DFT results

With r²SCAN, we obtain for a neutral O vacancy in PbVAsO6 (P312) (27-atom cell, from the pure elements) (remark: doubtful) an energy of formation of 2.03 eV.

Calculations on neutral H_i in ZrHf4SSe9 (P3m1, #156) (pure-element reservoirs, 45-atom supercell) with r²SCAN+D3(BJ)-ATM (remark: doubtful: it includes the strain energy of another functional's geometry) yield an energy of formation of 1.24 eV.

Calculations on neutral V_Fe (site 2 of 2) in GaFe6Ge (P-6m2, #187) (pure-element reservoirs, 24-atom supercell) with PBEsol yield an energy of formation of 1.38 eV.

With r²SCAN, we obtain for neutral Te_Sn (site 1 of 2) in HgSn2PbTe4 (P2/m, #10) (pure-element reservoirs, 32-atom supercell) an energy of formation of 0.79 eV.

Calculations on neutral V_Co (next to 6 Co, 1 Mo and 5 W) in Co3MoW2 (Pmm2, #25) (pure-element reservoirs, 36-atom supercell) with PBEsol yield an energy of formation of 1.97 eV.

Calculations on neutral Sb_Hf in ZrHfCSb (P6_3mc, #186) (pure-element reservoirs, 32-atom supercell) with PBEsol yield an energy of formation of 4.83 eV.

With PBEsol, we obtain for neutral V_Y in AlInScY (F-43m, #216) (pure-element reservoirs, 32-atom supercell) an energy of formation of 1.12 eV.

Calculations on neutral P_Se (6-fold site) in Zr5P2Se4 (C2/m, #12) (pure-element reservoirs, 33-atom supercell) with r²SCAN+D3(BJ) yield an energy of formation of -0.01 eV.

With r²SCAN+D3(BJ)-ATM, we obtain for neutral Vac_P in CrVO4-type PVO4 (pure-element reservoirs, 36-atom supercell) (remark: not the ground state; doubtful: it includes the strain energy of another functional's geometry) an energy of formation of 6.05 eV.

With PBEsol+D3(BJ), we obtain for neutral Ga_i in GaBP2 (Pm, #6) (pure-element reservoirs, 24-atom supercell) (remark: doubtful: it includes the strain energy of another functional's geometry) an energy of formation of 3.75 eV.

Calculations on neutral V_O (next to 1 Mg and 3 Sn) in ZnSn2Mg3O6 (Pm, #6) (pure-element reservoirs, 24-atom supercell) with LDA (remark: doubtful: it includes the strain energy of another functional's geometry) yield an energy of formation of 4.40 eV.

Calculations on neutral V_Y in CuNi3Y2 (P6_3/mmc, #194) (pure-element reservoirs, 36-atom supercell) with HSE06 (remark: doubtful: it includes the strain energy of another functional's geometry) yield an energy of formation of -0.38 eV.

With r²SCAN+rVV10, we obtain for neutral V_S in FeBaS2O8 (P-3, #147) (pure-element reservoirs, 36-atom supercell) (remark: doubtful: it includes the strain energy of another functional's geometry) an energy of formation of 8.24 eV.

With LAK, we obtain for neutral Al_Ru (14-fold site) in Al4PtRu3 (R-3m, #166) (pure-element reservoirs, 32-atom supercell) (remark: doubtful: it includes the strain energy of another functional's geometry) an energy of formation of 0.96 eV.

With PBEsol, we obtain for a neutral N vacancy in Li14P2N6O3 (P-3) (25-atom cell, from the pure elements) an energy of formation of 4.30 eV.

With HSE06, we obtain for neutral N_i in Y3GeC (Cmcm, #63) (pure-element reservoirs, 30-atom supercell) (remark: doubtful: it includes the strain energy of another functional's geometry) an energy of formation of -2.30 eV.

With HSE06, we obtain for neutral V_N (site 1 of 2) in Sc5N4 (R-3m, #166) (supercell size: 36 atoms, chemical potential limit: N-rich) (remark: doubtful: it includes the strain energy of another functional's geometry) an energy of formation of 4.69 eV.

With PBEsol, we obtain for neutral F_i in LaBaNO (Pmc2_1, #26) (pure-element reservoirs, 32-atom supercell) an energy of formation of -4.23 eV.

With MACE-MPA-0 (machine-learned potential), we obtain for neutral V_Te (next to 3 In and 3 Y) in In3YTe4 (R-3m, #166) (pure-element reservoirs, 32-atom supercell) an energy of formation of 2.38 eV.

Calculations on neutral Sc_i in InScN2 (Pmc2_1, #26) (pure-element reservoirs, 32-atom supercell) with r²SCAN+D3(BJ)-ATM (remark: doubtful: it includes the strain energy of another functional's geometry) yield an energy of formation of 1.78 eV.

With BEEF-vdW, we obtain for neutral V_O (next to 1 Hf and 1 Sc) in Hf2ScBa3O9 (P-3m1, #164) (pure-element reservoirs, 30-atom supercell) (remark: doubtful: it includes the strain energy of another functional's geometry) an energy of formation of 0.77 eV.

Calculations on neutral S_Se (site 4 of 7) in Sn2Ge2SSe7 (P3m1, #156) (pure-element reservoirs, 36-atom supercell) with r²SCAN+D3(BJ) yield an energy of formation of -0.28 eV.

With r²SCAN+D3(BJ), we obtain for neutral S_i in VWS2Se2 (Pm, #6) (pure-element reservoirs, 24-atom supercell) an energy of formation of 1.64 eV.

Calculations on neutral Cd_Zn (site 4 of 5) in Zn5CdS2Se4 (P3m1, #156) (pure-element reservoirs, 36-atom supercell) with MACE-MPA-0 (machine-learned potential) yield an energy of formation of 0.34 eV.

With r²SCAN, we obtain for neutral In_i in AlInS3 (P6_3/mmc, #194) (pure-element reservoirs, 30-atom supercell) an energy of formation of 2.57 eV.

Calculations on neutral Sn_i in SnY2CaN (P4/mmm, #123) (pure-element reservoirs, 30-atom supercell) with r²SCAN+D3(BJ) yield an energy of formation of 2.10 eV.

With HSE06, we obtain for neutral V_W (site 1 of 4) in W2TaN3 (P3m1, #156) (pure-element reservoirs, 48-atom supercell) (remark: doubtful: it includes the strain energy of another functional's geometry) an energy of formation of -0.34 eV.

Calculations on neutral V_C (site 8 of 8) in W3Si5C8 (Pm, #6) (pure-element reservoirs, 64-atom supercell) with optPBE-vdW (remark: doubtful: it includes the strain energy of another functional's geometry) yield an energy of formation of 0.99 eV.

Calculations on neutral Mo_Se (next to 2 Mo and 1 Pt) in a sheet of MoVPtSe6 (pure-element reservoirs, 27-atom supercell) with optB86b-vdW (remark: doubtful: it includes the strain energy of another functional's geometry) yield an energy of formation of 3.59 eV.

Calculations on neutral F_i in RhAgF4 (P2_1/c, #14) (pure-element reservoirs, 24-atom supercell) with PBEsol yield an energy of formation of -0.41 eV.

Calculations on a neutral In interstitial in Cu2InAlO4 (Pmma) (32-atom cell, from the pure elements) with r²SCAN+D3(BJ)-ATM (remark: doubtful: it includes the strain energy of another functional's geometry) yield an energy of formation of 3.39 eV.

With LDA, we obtain for a neutral B interstitial in ScZnIn2 (P4/mmm) (32-atom cell, from the pure elements) (remark: doubtful: it includes the strain energy of another functional's geometry) an energy of formation of 1.20 eV.